crystal; symmetry; theory; bulk modulus [GPa]
ZrCuZn₅; P4/mmm; DFT-r2SCAN; 104